Computed values

| Formula | Case | Method | Remark | Spin-up specific resistance [fΩ m²] | RA_↓ [fΩ m²] |
|---|---|---|---|---|---|
| Mn at a (11-21)[1-100] STGB in hcp Ru | substituted for Ru, areal solute concentration 4.77 atoms/nm² | PBEsol + Landauer transport | the same calculation in r2SCAN missed its lab check on pure metals' clean boundaries; the functionals differ widely on the added resistance; what a magnetic solute adds depends strongly on the functional; may not be converged | 0.867 | 1.06 |
| manganese at a Σ7 (321)[-111] symmetrical tilt grain boundary in face-centered cubic rhodium | substituted for Rh, areal solute concentration 1.23 atoms/nm² | r2SCAN + Landauer transport | this method missed its lab check on pure metals' clean boundaries; what a magnetic solute adds depends strongly on the functional; may not be converged | 1.07 | 1.09 |